{"compound": "gas-phase dissociation Mo(vinyl)F5⁻ → Mo(vinyl)F4 + F⁻", "method": "ωB97M-V//ωB97X-D3(BJ)", "remark": "not checked against measurements", "0 K dissociation energy [eV]": 3.47}
{"compound": "the gas-phase dissociation ZrCl3Br⁻ → ZrCl3 + Br⁻", "method": "ωB97M-V//ωB97X-D3(BJ)", "remark": "not checked against measurements", "0 K dissociation energy [eV]": 2.62}
{"compound": "the gas-phase dissociation ReOCl2⁺ → ReCl2 + O⁺", "method": "ωB97M-V//ωB97X-D3(BJ)", "remark": "not checked against measurements; a ground state's spin is unsure", "0 K dissociation energy [eV]": 11.05}
{"compound": "gas-phase dissociation Ni(C2Me2)(CO)2⁺ → Ni(CO)2⁺ + MeC≡CMe", "system": "C2Me2: 2-butyne", "method": "ωB97M-V//ωB97X-D3(BJ)", "remark": "not checked against measurements; far from the other functionals; the double hybrid and the other functionals disagree", "0 K dissociation energy [eV]": 1.71}
{"compound": "gas-phase release of a singly charged bromine cation from SiCl2Br2⁺ to form SiCl2Br", "method": "ωB97M-V//ωB97X-D3(BJ)", "remark": "not checked against measurements", "0 K dissociation energy [eV]": 5.12}
{"compound": "gas-phase release of a singly charged iodine cation from CFBr2I⁺ to form CFBr2", "method": "ωB97M-V//ωB97X-D3(BJ)", "remark": "not checked against measurements", "0 K dissociation energy [eV]": 2.47}
{"compound": "gas-phase dissociation Ir(NMe2)⁺ → Ir + NMe2⁺", "method": "ωB97M-V//ωB97X-D3(BJ)", "remark": "not checked against measurements; a ground state's spin is unsure; the ion is taken intact, though it has a lower isomer", "0 K dissociation energy [eV]": 4.28}
{"compound": "the gas-phase dissociation GaCl2(NMe3)⁺ → GaCl(NMe3) + Cl⁺", "method": "ωB97M-V//ωB97X-D3(BJ)", "remark": "not checked against measurements", "0 K dissociation energy [eV]": 9.30}
{"compound": "gas-phase unimolecular decomposition of the W(NH2)3 cation to the W(NH2)2 cation and neutral NH2", "method": "ωB97M-V//ωB97X-D3(BJ)", "remark": "not checked against measurements; a ground state's spin is unsure", "0 K dissociation energy [eV]": 4.41}
{"compound": "gas-phase dissociation Ta(NtBu)Cl⁺ → TaCl⁺ + NtBu", "method": "ωB97M-V//ωB97X-D3(BJ)", "remark": "not checked against measurements", "0 K dissociation energy [eV]": 6.40}
{"compound": "gas-phase release of a singly charged oxygen cation from SnO2⁺ to form SnO", "method": "ωB97M-V//ωB97X-D3(BJ)", "remark": "not checked against measurements", "0 K dissociation energy [eV]": 5.27}
{"compound": "gas-phase unimolecular decomposition of the MoO(OH) cation to the MoO cation and neutral OH", "method": "ωB97M-V//ωB97X-D3(BJ)", "remark": "not checked against measurements; a ground state's spin is unsure", "0 K dissociation energy [eV]": 4.63}
{"compound": "dissociation of CoS2⁻ into CoS and S⁻ in the gas phase", "method": "ωB97M-V//ωB97X-D3(BJ)", "remark": "not checked against measurements; a ground state's spin is unsure", "0 K dissociation energy [eV]": 3.77}
{"compound": "the gas-phase dissociation VEtCl3⁻ → VEtCl2 + Cl⁻", "method": "ωB97M-V//ωB97X-D3(BJ)", "remark": "not checked against measurements", "0 K dissociation energy [eV]": 3.03}
{"compound": "gas-phase dissociation Ge(NMe2)2⁻ → Ge(NMe2) + NMe2⁻", "method": "ωB97M-V//ωB97X-D3(BJ)", "remark": "not checked against measurements", "0 K dissociation energy [eV]": 2.43}
{"compound": "loss of neutral NCO from Hf(NCO)4⁻ to form Hf(NCO)3⁻ in the gas phase", "method": "ωB97M-V//ωB97X-D3(BJ)", "remark": "not checked against measurements", "0 K dissociation energy [eV]": 5.31}
{"compound": "gas-phase dissociation GaMe2(OtBu)⁺ → GaMe2 + OtBu⁺ (rearranged)", "method": "ωB97M-V//ωB97X-D3(BJ)", "remark": "not checked against measurements", "0 K dissociation energy [eV]": 1.44}
{"compound": "gas-phase dissociation Ni(OH)(acac)⁺ → Ni(OH) + acac⁺ (rearranged)", "system": "acac: acetylacetonato", "method": "ωB97M-V//ωB97X-D3(BJ)", "remark": "not checked against measurements; a ground state's spin is unsure; spin-contaminated", "0 K dissociation energy [eV]": 3.93}
{"compound": "the gas-phase dissociation SiEtCl2⁻ → SiEtCl + Cl⁻", "method": "ωB97M-V//ωB97X-D3(BJ)", "remark": "not checked against measurements", "0 K dissociation energy [eV]": 1.99}
{"compound": "the gas-phase dissociation tBuSH⁻ (in loosely held pieces) → CH3C(CH2)(CH3)SH + H⁻", "system": "parent molecule: tert-butanethiol", "method": "ωB97M-V//ωB97X-D3(BJ)", "remark": "not checked against measurements; the ion is at best metastable", "0 K dissociation energy [eV]": 3.00}
{"compound": "the gas-phase dissociation 1-C4F8⁻ → CF3CF2CFCF + F⁻", "system": "parent molecule: octafluoro-1-butene", "method": "ωB97M-V//ωB97X-D3(BJ)", "remark": "not checked against measurements", "0 K dissociation energy [eV]": 2.55}
{"compound": "gas-phase dissociation TeH(SiMe3)⁻ → TeH⁻ + SiMe3", "method": "ωB97M-V//ωB97X-D3(BJ)", "remark": "not checked against measurements; the ion is at best metastable", "0 K dissociation energy [eV]": 0.70}
{"compound": "gas-phase dissociation Zn(allyl)Cl⁺ → ZnCl⁺ + allyl", "method": "ωB97M-V//ωB97X-D3(BJ)", "remark": "not checked against measurements", "0 K dissociation energy [eV]": 2.79}
{"compound": "the gas-phase dissociation Si(iBu)Cl3⁻ → Si(iBu)Cl2⁻ + Cl", "method": "ωB97M-V//ωB97X-D3(BJ)", "remark": "not checked against measurements", "0 K dissociation energy [eV]": 2.82}